First-principles data

According to r2SCAN, a vacancy of Zr next to interstitial H in monoclinic ZrO2 [P21/c] (charge -3) has a Bader charge on a single Zr atom at 3.0 Å from the defect centre of 2.63 e, a Bader charge on a single O atom at 3.1 Å from the defect centre of -1.28 e, a Bader charge on a single Zr atom at 3.1 Å from the defect centre of 2.65 e, a Bader charge on a single Zr atom at 3.4 Å from the defect centre of 2.65 e, a q<sub>Bader</sub>(O) averaged over 2 atoms 3.4 Å from the defect center of -1.33 e and a q<sub>Bader</sub>(Zr) averaged over 2 atoms 3.5 Å from the defect center of 2.64 e.